Relaxed structures from a DFT study of C on B's site next to Mg on B's site in BN (P63/mmc); at the measured lattice

They can include metastable forms, forms that only their symmetry keeps from distorting, and reference structures, such as a clean host or a free molecule. Many lattices were held, and may come from another functional. Learned potentials proposed many of the starting structures, and made any amorphous part.

A supercell with the defect (46 B, 1 C, 1 Mg and 48 N atoms), relaxed in r2SCAN:
96
Lattice="7.512 0 6.661 -7.512 0 6.661 0 -8.6741 -6.661" pbc="T T T"
N -1.229 -7.938 -4.96
N 1.252 -7.891 -4.911
B 0.012 -7.193 -4.92
B -1.26 -7.951 -1.684
B 1.245 -7.954 -1.681
B 3.751 -7.954 -1.682
B -3.763 -7.946 -1.714
N -2.51 -7.228 -1.681
N -0.007 -7.229 -1.672
N 2.499 -7.229 -1.68
B -2.514 -5.782 -1.668
B -0.013 -5.789 -1.686
B 2.498 -5.791 -1.708
N -1.259 -5.06 -1.677
N 1.245 -5.062 -1.722
N -0.007 -2.892 -1.742
Mg 2.423 -2.987 0.548
N 3.977 -3.621 1.517
N 0.016 -1.429 1.632
B 1.275 -0.661 1.56
N -1.252 -7.971 1.68
N -3.726 -7.924 1.744
N 1.275 -7.927 1.668
N 3.776 -7.929 1.671
B -4.992 -7.206 1.74
B -2.492 -7.214 1.727
B 0 -7.237 1.7
B 2.532 -7.186 1.671
B 5.041 -7.231 1.71
N -4.996 -5.756 1.729
N -2.501 -5.771 1.73
N 5.057 -5.789 1.744
N 2.542 -5.739 1.681
B -1.251 -5.051 1.746
B -6.24 -5.035 1.721
B -3.745 -5.042 1.714
B 3.837 -5.046 1.677
B 6.28 -5.042 1.733
N -3.759 -3.595 1.693
N -1.286 -3.605 1.744
B -2.507 -2.874 1.698
B -0.009 -2.903 1.732
N -2.492 -1.425 1.676
B -1.221 -0.716 1.67
N -0.018 -5.812 1.756
B 1.222 -5.047 1.762
N 1.15 -3.668 1.779
N -3.76 -5.062 4.946
B -6.288 -3.627 4.904
B -3.74 -3.626 4.913
N -2.508 -2.891 4.921
B -5.014 -1.42 4.915
B -2.507 -1.442 4.918
N -3.76 -0.721 4.894
B -1.256 -7.951 4.978
B 1.246 -7.945 4.951
N -2.508 -7.229 4.987
N -0.004 -7.228 4.982
N 2.499 -7.228 4.968
B -2.502 -5.788 4.972
B -0.002 -5.782 4.991
B 2.497 -5.78 4.99
N -1.256 -5.06 4.989
N 1.247 -5.06 5.001
N 3.75 -5.059 4.994
B -1.25 -3.616 4.955
B 1.249 -3.613 4.977
B 3.745 -3.612 4.988
B 6.245 -3.616 4.967
N -5.015 -2.895 5.006
N -0.005 -2.891 4.98
N 2.499 -2.89 5.001
N 5.002 -2.891 4.974
B -0.004 -1.446 4.967
B 2.497 -1.448 4.98
B 5 -1.446 4.973
N -1.258 -0.723 4.96
N 1.247 -0.723 4.982
N 3.751 -0.723 4.98
N -5.006 -1.245 7.924
N -2.478 -1.508 8.232
B -3.783 -0.692 8.193
C -2.446 -2.91 8.263
B 2.518 -2.866 8.334
N 0.028 -1.422 8.321
N 2.522 -1.422 8.323
B -1.235 -0.736 8.301
B 1.283 -0.689 8.321
B 3.779 -0.7 8.326
N 0.014 -5.74 8.402
N -1.23 -3.565 8.378
N 1.265 -3.588 8.364
B 0.038 -2.85 8.355
B -0.009 -1.441 11.59
N -1.257 -0.723 11.618
N 1.245 -0.721 11.563

A supercell with the defect (46 B, 1 C, 1 Mg and 48 N atoms), relaxed in HSE06:
96
Lattice="7.512 0 6.661 -7.512 0 6.661 0 -8.6741 -6.661" pbc="T T T"
N -1.23 -7.944 -4.961
N 1.249 -7.893 -4.917
B 0.009 -7.196 -4.927
B -3.761 -7.94 -1.709
B -1.259 -7.946 -1.686
B 1.246 -7.949 -1.685
B 3.752 -7.949 -1.685
N -2.509 -7.222 -1.682
N -0.006 -7.224 -1.677
N 2.5 -7.223 -1.684
B -2.513 -5.777 -1.673
B -0.012 -5.783 -1.689
B 2.499 -5.786 -1.709
N -1.257 -5.055 -1.681
N 1.246 -5.057 -1.722
N -0.006 -2.887 -1.735
Mg 2.447 -2.962 0.555
N 2.508 -1.253 1.339
N 3.986 -3.627 1.524
N 0.012 -1.434 1.633
B 1.27 -0.664 1.585
N -1.253 -7.977 1.686
N -3.725 -7.925 1.744
N 1.274 -7.933 1.671
N 3.775 -7.935 1.673
B -4.993 -7.211 1.737
B -2.492 -7.218 1.727
B -0.002 -7.245 1.702
B 2.531 -7.192 1.668
B 5.039 -7.238 1.706
N -4.998 -5.761 1.725
N -2.503 -5.776 1.728
N -0.022 -5.821 1.749
N 5.057 -5.796 1.735
N 2.541 -5.746 1.666
B -1.253 -5.057 1.741
B 1.217 -5.059 1.726
B 3.837 -5.054 1.668
B -6.242 -5.041 1.718
B -3.747 -5.047 1.714
B 6.279 -5.047 1.728
N 1.135 -3.683 1.707
N -3.762 -3.6 1.698
N -1.291 -3.611 1.741
B -2.511 -2.879 1.702
B -0.017 -2.91 1.706
N -2.495 -1.431 1.68
B -1.224 -0.721 1.672
N -3.759 -5.056 4.947
B -6.287 -3.622 4.914
B -3.739 -3.621 4.918
N -2.507 -2.886 4.926
B -5.013 -1.415 4.925
B -2.505 -1.437 4.925
N -3.759 -0.715 4.91
B -1.255 -7.946 4.977
B 1.247 -7.94 4.955
N -2.506 -7.224 4.983
N -0.003 -7.223 4.98
N 2.5 -7.222 4.968
B -2.501 -5.783 4.968
B -0.001 -5.777 4.983
B 2.498 -5.775 4.983
N -1.255 -5.054 4.982
N 1.249 -5.054 4.991
N 3.751 -5.054 4.988
B -1.248 -3.611 4.95
B 1.251 -3.608 4.969
B 3.747 -3.607 4.983
B 6.247 -3.611 4.967
N -5.013 -2.889 5.014
N -0.004 -2.886 4.973
N 2.5 -2.885 4.992
N 5.003 -2.886 4.974
B -0.002 -1.441 4.963
B 2.499 -1.443 4.974
B 5.001 -1.441 4.974
N -1.257 -0.718 4.961
N 1.248 -0.718 4.978
N 3.752 -0.718 4.978
B -3.777 -0.696 8.227
C -2.442 -2.915 8.274
B 2.516 -2.871 8.339
N -2.476 -1.516 8.252
N 0.028 -1.428 8.328
N 2.521 -1.428 8.329
B -1.235 -0.742 8.311
B 1.282 -0.695 8.326
B 3.777 -0.706 8.331
N 0.012 -5.744 8.394
N -1.23 -3.569 8.378
N 1.263 -3.594 8.365
B 0.037 -2.855 8.359
B -0.008 -1.436 11.599
N -1.256 -0.718 11.623
N 1.247 -0.716 11.577

A supercell with the defect (46 B, 1 C, 1 Mg and 48 N atoms), relaxed in PBEsol:
96
Lattice="7.512 0 6.661 -7.512 0 6.661 0 -8.6741 -6.661" pbc="T T T"
N -1.225 -7.938 -4.949
N 1.257 -7.895 -4.9
B 0.016 -7.194 -4.901
N -0.011 -2.891 -1.752
B -1.263 -7.951 -1.688
B 1.242 -7.954 -1.679
B 3.748 -7.954 -1.679
B -3.765 -7.946 -1.724
N -2.513 -7.227 -1.686
N -0.009 -7.229 -1.673
N 2.496 -7.228 -1.679
B -2.517 -5.782 -1.669
B -0.016 -5.788 -1.69
B 2.496 -5.791 -1.714
N -1.261 -5.059 -1.678
N 1.242 -5.062 -1.729
Mg 2.402 -3.006 0.521
N 3.976 -3.622 1.483
B 1.279 -0.66 1.535
N 0.022 -1.429 1.625
N -1.249 -7.97 1.682
N -3.724 -7.931 1.748
N 1.278 -7.927 1.672
N 3.779 -7.928 1.676
B -2.488 -7.217 1.739
B 0.004 -7.237 1.707
B 2.535 -7.186 1.675
B 5.043 -7.231 1.722
N 2.544 -5.738 1.684
B -6.236 -5.037 1.744
B -3.741 -5.043 1.735
B 3.837 -5.043 1.67
B 6.282 -5.039 1.749
N -3.755 -3.596 1.708
B -2.503 -2.874 1.711
B -0.002 -2.9 1.747
N -2.488 -1.426 1.685
B -1.217 -0.716 1.675
B -4.987 -7.21 1.754
N -4.992 -5.759 1.751
N -2.497 -5.772 1.751
N -0.012 -5.81 1.771
N 5.058 -5.788 1.756
B -1.245 -5.05 1.765
B 1.229 -5.046 1.781
N 1.164 -3.66 1.817
N -1.279 -3.604 1.76
B 1.243 -7.945 4.941
N -3.763 -5.061 4.938
B -6.29 -3.626 4.882
B -3.744 -3.625 4.896
B -1.253 -3.615 4.947
N -2.51 -2.891 4.908
B -5.017 -1.421 4.901
B -2.51 -1.441 4.905
N -3.762 -0.72 4.879
B -1.259 -7.951 4.974
N -2.511 -7.229 4.986
N -0.007 -7.228 4.977
N 2.496 -7.228 4.961
B -2.505 -5.787 4.967
B -0.005 -5.782 4.987
B 2.494 -5.78 4.988
N -1.259 -5.059 4.984
N 1.244 -5.059 5
N 3.747 -5.059 4.998
B 1.246 -3.613 4.979
B 3.742 -3.612 4.996
B 6.242 -3.616 4.964
N -5.018 -2.895 4.972
N -0.008 -2.89 4.979
N 2.496 -2.89 5.01
N 4.999 -2.891 4.979
B -0.007 -1.446 4.967
B 2.494 -1.448 4.99
B 4.997 -1.445 4.977
N -1.261 -0.722 4.954
N 1.244 -0.722 4.988
N 3.748 -0.723 4.988
N -5.005 -1.237 7.85
C -2.446 -2.907 8.242
N -2.477 -1.508 8.206
B -3.776 -0.695 8.157
B 2.52 -2.867 8.347
N 0.03 -1.422 8.322
N 2.525 -1.423 8.329
B -1.235 -0.736 8.294
B 1.285 -0.69 8.325
B 3.782 -0.7 8.333
N 0.017 -5.741 8.426
N -1.231 -3.563 8.382
N 1.267 -3.589 8.381
B 0.038 -2.851 8.364
N 1.242 -0.72 11.549
B -0.012 -1.44 11.58
N -1.26 -0.723 11.616

A supercell with the defect (46 B, 1 C, 1 Mg and 48 N atoms), relaxed in RPBE:
96
Lattice="7.512 0 6.661 -7.512 0 6.661 0 -8.6741 -6.661" pbc="T T T"
N -1.224 -7.937 -4.965
N 1.258 -7.895 -4.897
B 0.017 -7.193 -4.909
B -1.263 -7.953 -1.677
B 1.242 -7.956 -1.672
B 3.748 -7.956 -1.677
B -3.766 -7.948 -1.718
N -2.513 -7.229 -1.672
N -0.01 -7.231 -1.657
N 2.496 -7.231 -1.669
B -2.517 -5.784 -1.652
B -0.017 -5.79 -1.668
B 2.496 -5.793 -1.699
N -1.261 -5.061 -1.657
N 1.243 -5.064 -1.709
N -0.011 -2.894 -1.743
Mg 2.38 -3.023 0.536
N 3.967 -3.617 1.503
B 1.282 -0.66 1.534
N 0.025 -1.429 1.628
N -1.248 -7.967 1.666
N -3.725 -7.931 1.75
N 1.278 -7.923 1.655
N 3.779 -7.925 1.656
B -4.987 -7.208 1.75
B -2.49 -7.216 1.726
B 0.004 -7.232 1.69
B 2.534 -7.182 1.665
B 5.044 -7.229 1.708
N -4.992 -5.757 1.734
N -2.497 -5.771 1.728
N 2.543 -5.733 1.695
B -6.236 -5.035 1.725
B -3.741 -5.041 1.709
B -1.246 -5.048 1.746
B 3.837 -5.041 1.684
B 6.282 -5.038 1.742
N -3.754 -3.593 1.674
N -1.276 -3.602 1.739
B -2.501 -2.872 1.68
N -2.487 -1.423 1.657
B -1.215 -0.715 1.66
N -0.011 -5.805 1.759
N 5.058 -5.786 1.757
B 1.229 -5.038 1.808
B 0.002 -2.899 1.767
N 1.173 -3.651 1.89
B 1.243 -7.947 4.95
B -6.29 -3.628 4.892
B -3.743 -3.627 4.904
N -2.51 -2.893 4.91
B -5.016 -1.423 4.9
B -2.51 -1.443 4.905
N -3.762 -0.722 4.872
B -1.259 -7.953 4.984
N -2.51 -7.231 4.997
N -0.007 -7.23 4.994
N 2.496 -7.23 4.974
B -2.505 -5.789 4.984
B -0.005 -5.784 5.01
B 2.494 -5.782 5.006
N -3.763 -5.063 4.952
N -1.259 -5.061 5.007
N 1.244 -5.061 5.023
N 3.747 -5.061 5.01
B -1.253 -3.617 4.962
B 1.246 -3.615 4.988
B 3.742 -3.614 4.998
B 6.242 -3.618 4.976
N -5.018 -2.897 4.977
N -0.008 -2.892 4.992
N 2.496 -2.892 5.006
N 4.999 -2.893 4.979
B -0.007 -1.448 4.971
B 2.495 -1.45 4.981
B 4.997 -1.447 4.972
N -1.261 -0.724 4.958
N 1.244 -0.724 4.984
N 3.748 -0.725 4.978
N -5.007 -1.24 7.834
C -2.45 -2.905 8.248
N -2.48 -1.503 8.207
B -3.781 -0.695 8.154
B 2.521 -2.864 8.317
B 0.038 -2.849 8.347
N 0.029 -1.42 8.305
N 2.525 -1.42 8.3
B -1.235 -0.733 8.283
B 1.285 -0.687 8.303
B 3.783 -0.697 8.306
N 0.018 -5.74 8.414
N -1.231 -3.562 8.378
N 1.267 -3.587 8.357
N 1.242 -0.722 11.545
B -0.012 -1.442 11.582
N -1.26 -0.725 11.617
